Task: estimate the rev-vdW-DF2 result for CH₂CHCHCH₂ adsorbed on the Ir(211) surface.
Answer: shortest interfacial C–Ir bond, adsorbate C to surface Ir 2.15 Å and maximum C-C bond length within the adsorbate 1.48 Å